Calculated properties

CdLiNaSiSe4 (Pc) | r2SCAN+rVV10 | compression modulus: 35 GPa
TiSc2C2(10-14) surface (P-3m1) | r²SCAN | surface energy per unit area: 2.08 J m-2